low-density amorphous structure of InGaZnO4 at 5.53 grams per cubic centimetre, O atom (bonded to 1 In, 2 Ga and 1 Zn; 2.96 Å from the defect) at interstitial H (charge -1; as a hydroxyl; nearest metals Ga at 2.3 Å, Ga at 2.4 Å, Ga at 3.0 Å, Ga at 3.0 Å and Ga at 3.1 Å) by HSE06 on r2SCAN geometries (remark: such values missed their lab check; a learned potential made the glass; metals trap two of the electrons, and in HSE06 such forms are almost never as stable as charge +1; includes a lasting rearrangement of the glass) → oxygen-17 quadrupolar coupling C_Q 3.24 MHz